- Ni5PtMn2 (P4/mmm), -3% [100] uniaxial strain: DFT-PBEsol density of states within about 0.2 eV of the Fermi energy 1.079 states/eV per atom, spin polarization P close to the Fermi level 12.48 %, largest local spin magnetic moment μ_spin 3.210 μB, E_strain 5.612 meV atom⁻¹, uniaxial stress (tension positive) -5.037 GPa
- CsCl-type RuTi: DFT-PBE density of states within about 0.2 eV of the Fermi energy 0.257 states/eV per atom, mean carrier speed at the Fermi energy 7.063 10⁵ m/s, intraband plasma frequency ω_p (isotropic average) 4.747 eV, product of resistivity and electron mean free path, averaged over directions 15.35 10⁻¹⁶ Ω m²
- TiNbPb2O6 (Pmm2): DFT-r2SCAN density of states within about 0.2 eV of the Fermi energy 0.256 states/eV per atom
- VWN2 (Pmma): DFT-PBE density of states within about 0.2 eV of the Fermi energy 0.502 states/eV per atom
- NiZr2 (I4/mcm): DFT-PBEsol density of states within about 0.2 eV of the Fermi energy 1.028 states/eV per atom
- rutile VO2 (P42/mnm): revTPSS density of states within about 0.2 eV of the Fermi energy 0.445 states/eV per atom, spin polarization P close to the Fermi level 99.17 %, largest local spin magnetic moment μ_spin 1.037 μB
- BiFeSrBaO6 (F-43m), +1% [110] uniaxial strain: DFT-PBEsol (remark: not the ground state; doubtful) density of states within about 0.2 eV of the Fermi energy 0.089 states/eV per atom, spin polarization P close to the Fermi level -74.16 %
- Pd3Co3Fe2 (P-4m2): LAK density of states within about 0.2 eV of the Fermi energy 0.488 states/eV per atom, spin polarization P close to the Fermi level -54.94 %, largest local spin magnetic moment μ_spin 3.318 μB
- MoTiS2Te2 (P-6m2), +1.5% biaxial strain in (0001), no Poisson relaxation: DFT (LDA) density of states within about 0.2 eV of the Fermi energy 0.637 states/eV per atom, largest local spin magnetic moment μ_spin 0.000 μB, spin polarization P close to the Fermi level 17.19 %
- AuAg2Sn3 (Fmm2): PBE+D3(BJ) density of states within about 0.2 eV of the Fermi energy 0.355 states/eV per atom
- TiSnS2Se2 (C2/m), +2% uniaxial strain along [010]: SCAN density of states within about 0.2 eV of the Fermi energy 0.213 states/eV per atom
- Ni4Pd (R-3m), ferromagnetic order: DFT-PBEsol density of states within about 0.2 eV of the Fermi energy 1.631 states/eV per atom, spin polarization P close to the Fermi level -77.71 %, largest local spin magnetic moment μ_spin 0.736 μB
- AlB2-type TaB2 (P6/mmm), (0001) biaxial strain, ε = -0.75%: DFT-PBE density of states within about 0.2 eV of the Fermi energy 0.338 states/eV per atom, mean carrier speed at the Fermi energy 8.695 10⁵ m/s, E_strain 2.075 meV atom⁻¹, direction-averaged in-plane stress σ_ip (positive for tension) -4.392 GPa
- PdNi3Ge4 (Pm): DFT (LDA) density of states within about 0.2 eV of the Fermi energy 0.298 states/eV per atom
- SnAu2Ag (F-43m): RPBE density of states within about 0.2 eV of the Fermi energy 0.279 states/eV per atom, mean carrier speed at the Fermi energy 9.493 10⁵ m/s
- PbSiGe2 (P-4m2), (001) biaxial strain, ε = -0.5%: DFT (LDA) density of states within about 0.2 eV of the Fermi energy 0.051 states/eV per atom, E_strain 0.461 meV atom⁻¹, direction-averaged in-plane stress σ_ip (positive for tension) -0.553 GPa
- WP (P-6m2): rSCAN density of states within about 0.2 eV of the Fermi energy 0.372 states/eV per atom, mean carrier speed at the Fermi energy 6.927 10⁵ m/s
- hcp Sn: DFT (LDA) density of states within about 0.2 eV of the Fermi energy 0.524 states/eV per atom, mean carrier speed at the Fermi energy 12.00 10⁵ m/s
- NiAs-type NiSe, (11-20) biaxial strain, ε = -2%: DFT-PBE density of states within about 0.2 eV of the Fermi energy 0.599 states/eV per atom
- Ta2ZrC3 (P-3m1), +0.8% [0001] uniaxial strain: DFT-PBEsol density of states within about 0.2 eV of the Fermi energy 0.290 states/eV per atom, E_strain 1.050 meV atom⁻¹, uniaxial stress (tension positive) 3.606 GPa
- HfZrSi2 (Pmmm): DFT-PBE density of states within about 0.2 eV of the Fermi energy 0.452 states/eV per atom, mean carrier speed at the Fermi energy 4.072 10⁵ m/s
- Pd2Si (P63/mmc): r2SCAN+rVV10 density of states within about 0.2 eV of the Fermi energy 0.430 states/eV per atom
- Nb4AsP3 (C2), (010) biaxial strain, ε = +0.75%: DFT-PBEsol (remark: doubtful) density of states within about 0.2 eV of the Fermi energy 0.119 states/eV per atom
- Nb4Ta2CN2 (C2), +1% [001] uniaxial strain, lateral dimensions fixed: DFT-PBE density of states within about 0.2 eV of the Fermi energy 0.337 states/eV per atom, E_strain 1.760 meV atom⁻¹, uniaxial stress (tension positive) 4.380 GPa